{"compound": "CsPdRbSe2", "space_group": "Imm2", "system": "(010) surface plane, 15.2 Å thick film", "method": "HSE06 hybrid DFT", "average nearest-neighbor distance [Å]": 2.862, "slab thickness between the outermost nuclei [Å]": 14.43, "minimum atomic pair distance r_min [Å]": 2.502}
{"compound": "VB", "space_group": "Pnma", "system": "(001) surface, 8.5 Å film", "method": "r2SCAN meta-GGA", "average nearest-neighbor distance [Å]": 1.971, "slab thickness between the outermost nuclei [Å]": 7.341, "minimum atomic pair distance r_min [Å]": 1.708}
{"compound": "AuSnBi2", "space_group": "Pmmn", "system": "(100) surface, 5.9 Å film", "method": "r2SCAN meta-GGA", "average nearest-neighbor distance [Å]": 2.849, "slab thickness between the outermost nuclei [Å]": 4.997, "minimum atomic pair distance r_min [Å]": 2.736}
{"compound": "Ga6SeTe5", "space_group": "Cm", "system": "freestanding sheet, 2L", "method": "HSE06+D3", "average nearest-neighbor distance [Å]": 2.532, "z_max − z_min of the atomic positions [Å]": 12.85, "average layer-to-layer distance [Å]": 7.605}
{"compound": "AgO2Tl", "space_group": "R-3m", "system": "(11-20) surface plane, 8.6 Å thick film", "method": "r2SCAN meta-GGA", "average nearest-neighbor distance [Å]": 2.093, "slab thickness between the outermost nuclei [Å]": 6.836, "minimum atomic pair distance r_min [Å]": 2.051}
{"compound": "AsSn3Te2", "system": "(110)-oriented slab, ca. 12 Å thick, in the ordered crystal's own setting, outermost Sn sites occupied by Hf", "method": "DFT (PBEsol)", "average nearest-neighbor distance [Å]": 2.783, "z_max − z_min of the atomic positions [Å]": 10.10, "d_NN between a substituted site and the rest of the film [Å]": 2.707}
{"compound": "Ti4InSnC2", "space_group": "P-6m2", "system": "(11-20) surface, 7.8 Å film", "method": "r2SCAN meta-GGA", "average nearest-neighbor distance [Å]": 2.268, "slab thickness between the outermost nuclei [Å]": 6.718, "minimum atomic pair distance r_min [Å]": 1.997}
{"compound": "CoFeNiPt", "space_group": "R3m", "system": "(11-20) surface plane, 5.2 Å thick film", "method": "DFT (PBEsol)", "average nearest-neighbor distance [Å]": 2.377, "slab thickness between the outermost nuclei [Å]": 4.071, "minimum atomic pair distance r_min [Å]": 2.278}
{"compound": "N3NbZr3", "space_group": "Cmcm", "system": "(001) surface plane, 4.6 Å thick film", "method": "r2SCAN meta-GGA", "average nearest-neighbor distance [Å]": 2.196, "slab thickness between the outermost nuclei [Å]": 2.482, "minimum atomic pair distance r_min [Å]": 2.164}
{"compound": "La3PtRh2Sn3", "space_group": "P-62m", "system": "(10-10) surface plane, 19.4 Å thick film", "method": "r2SCAN meta-GGA", "average nearest-neighbor distance [Å]": 2.877, "slab thickness between the outermost nuclei [Å]": 18.24, "minimum atomic pair distance r_min [Å]": 2.676}
{"compound": "AlAs3In2", "space_group": "Imm2", "system": "(010) surface plane, 18.9 Å thick film", "method": "r2SCAN meta-GGA", "average nearest-neighbor distance [Å]": 2.520, "slab thickness between the outermost nuclei [Å]": 17.15, "minimum atomic pair distance r_min [Å]": 2.449}
{"compound": "platinum disulphide (PtS2)", "space_group": "Fd-3m", "system": "(001) surface plane, 12.5 Å thick film", "method": "r2SCAN meta-GGA", "average nearest-neighbor distance [Å]": 2.350, "slab thickness between the outermost nuclei [Å]": 9.802, "minimum atomic pair distance r_min [Å]": 2.273}
{"compound": "Au5Ti3", "space_group": "P4/mmm", "system": "(110) surface plane, 4.8 Å thick film", "method": "r2SCAN meta-GGA", "average nearest-neighbor distance [Å]": 2.725, "slab thickness between the outermost nuclei [Å]": 2.908, "minimum atomic pair distance r_min [Å]": 2.698}
{"compound": "AlCCrTa", "space_group": "P63mc", "system": "(10-10) surface plane, 5.1 Å thick film", "method": "r2SCAN meta-GGA", "average nearest-neighbor distance [Å]": 2.188, "slab thickness between the outermost nuclei [Å]": 5.983, "minimum atomic pair distance r_min [Å]": 1.980}
{"compound": "SnZnSe2", "space_group": "P63mc", "system": "sheet, 1 layer", "method": "r2SCAN+D3(BJ)", "average nearest-neighbor distance [Å]": 2.546, "z_max − z_min of the atomic positions [Å]": 4.873, "lattice parameter a [Å]": 3.981}
{"compound": "ScAgTe2", "space_group": "P-421m", "system": "(101) surface, 15.1 Å film", "method": "HSE06 hybrid DFT", "average nearest-neighbor distance [Å]": 2.798, "slab thickness between the outermost nuclei [Å]": 13.99, "minimum atomic pair distance r_min [Å]": 2.720}
{"compound": "AgAu3Sc2", "space_group": "P4mm", "system": "(110) surface plane, 12.4 Å thick film", "method": "r2SCAN meta-GGA", "average nearest-neighbor distance [Å]": 2.839, "slab thickness between the outermost nuclei [Å]": 10.08, "minimum atomic pair distance r_min [Å]": 2.802}
{"compound": "C2In2TaTi3", "space_group": "P3m1", "system": "(11-20) surface plane, 6.2 Å thick film", "method": "r2SCAN meta-GGA", "average nearest-neighbor distance [Å]": 2.270, "slab thickness between the outermost nuclei [Å]": 4.689, "minimum atomic pair distance r_min [Å]": 1.984}
{"compound": "CCrMoN", "space_group": "P3m1", "system": "(11-20) surface plane, 8.3 Å thick film", "method": "DFT (PBEsol)", "average nearest-neighbor distance [Å]": 1.974, "slab thickness between the outermost nuclei [Å]": 6.867, "minimum atomic pair distance r_min [Å]": 1.846}
{"compound": "carborundum (SiC)", "space_group": "Amm2", "system": "(010) surface plane, 15.7 Å thick film", "method": "r2SCAN meta-GGA", "average nearest-neighbor distance [Å]": 1.784, "slab thickness between the outermost nuclei [Å]": 15.03, "minimum atomic pair distance r_min [Å]": 1.528}
{"compound": "Pt3RhRu4", "space_group": "P4mm", "system": "(110) surface plane, 5.7 Å thick film", "method": "r2SCAN meta-GGA", "average nearest-neighbor distance [Å]": 2.608, "slab thickness between the outermost nuclei [Å]": 3.810, "minimum atomic pair distance r_min [Å]": 2.520}
{"compound": "Al3Zn", "space_group": "P4/mmm", "system": "(110) surface plane, 8.0 Å thick film", "method": "r2SCAN meta-GGA", "average nearest-neighbor distance [Å]": 2.764, "slab thickness between the outermost nuclei [Å]": 6.084, "minimum atomic pair distance r_min [Å]": 2.744}
{"compound": "Sc2Ti2Sn2N", "space_group": "I4/mmm", "system": "(001) surface, 14.7 Å film", "method": "r2SCAN meta-GGA", "average nearest-neighbor distance [Å]": 2.384, "slab thickness between the outermost nuclei [Å]": 11.87, "minimum atomic pair distance r_min [Å]": 2.087}
{"compound": "AgCu7", "system": "(100) film, about 7 Å thick, with Rh for the outermost Ag", "method": "DFT (PBEsol)", "average nearest-neighbor distance [Å]": 2.477, "z_max − z_min of the atomic positions [Å]": 5.631, "d_NN between a substituted site and the rest of the film [Å]": 2.538}
{"compound": "Sc2Te", "system": "(100) film, about 8 Å thick, with In for the outermost Sc", "method": "DFT (PBEsol)", "average nearest-neighbor distance [Å]": 2.908, "z_max − z_min of the atomic positions [Å]": 5.438, "d_NN between a substituted site and the rest of the film [Å]": 2.939}
{"compound": "Ag2GeHgTe4", "space_group": "I-42m", "system": "(100) surface plane, 15.8 Å thick film", "method": "r2SCAN meta-GGA", "average nearest-neighbor distance [Å]": 2.661, "slab thickness between the outermost nuclei [Å]": 16.04, "minimum atomic pair distance r_min [Å]": 2.540}
{"compound": "Ge2IrLa", "space_group": "Cmcm", "system": "(001) surface plane, 8.7 Å thick film", "method": "r2SCAN meta-GGA", "average nearest-neighbor distance [Å]": 2.638, "slab thickness between the outermost nuclei [Å]": 6.755, "minimum atomic pair distance r_min [Å]": 2.419}
{"compound": "Au8Rh", "space_group": "I4/mmm", "system": "(001) surface plane, 4.1 Å thick film", "method": "r2SCAN meta-GGA", "average nearest-neighbor distance [Å]": 2.774, "slab thickness between the outermost nuclei [Å]": 2.246, "minimum atomic pair distance r_min [Å]": 2.739}
{"compound": "P6Sc5Zr", "space_group": "C2/m", "system": "(010) surface plane, 11.1 Å thick film", "method": "r2SCAN meta-GGA", "average nearest-neighbor distance [Å]": 2.593, "slab thickness between the outermost nuclei [Å]": 9.539, "minimum atomic pair distance r_min [Å]": 2.516}
{"compound": "Pb2SSe", "space_group": "I41/amd", "system": "(110) surface, 4.2 Å film", "method": "r2SCAN meta-GGA", "average nearest-neighbor distance [Å]": 2.741, "slab thickness between the outermost nuclei [Å]": 2.040, "minimum atomic pair distance r_min [Å]": 2.710}
{"compound": "Co2Hf3NiSi3", "space_group": "P3m1", "system": "(11-20) surface plane, 5.9 Å thick film", "method": "r2SCAN meta-GGA", "average nearest-neighbor distance [Å]": 2.357, "slab thickness between the outermost nuclei [Å]": 4.301, "minimum atomic pair distance r_min [Å]": 2.238}
{"compound": "NbPt3Rh", "space_group": "Cmcm", "system": "(001) surface plane, 7.7 Å thick film", "method": "r2SCAN meta-GGA", "average nearest-neighbor distance [Å]": 2.641, "slab thickness between the outermost nuclei [Å]": 5.742, "minimum atomic pair distance r_min [Å]": 2.593}